Computed values

a trigonal BaV$_2$F$_6$(11$\bar{2}$0) slab (P$\bar{3}$1m) (11.0 Å film) was studied in DFT-r2SCAN (remark: not the ground state), where its surface energy σ equals 0.7 J m⁻².
orthorhombic Sn$_4$Sb$_2$TeSe (Fmm2) was studied in OFR2, where its DOS within ~0.4 eV of E$_F$ equals 0.440 states/eV per atom.
As measured, KHS (R-3m) has a formation enthalpy of -264.3 kJ/mol (298.15 K). Within DFT-PBEsol, orthorhombic potassium hydrogen sulfide (KHS) (Pmc2$_1$) is found to have a ΔH$_f$ of -0.8 eV atom⁻¹.
Within HSE03, monoclinic Pt$_6$NbAl$_8$ (Cm) (middle pair) is found to have a DOS within ~0.4 eV of E$_F$ of 0.230 states/eV per atom.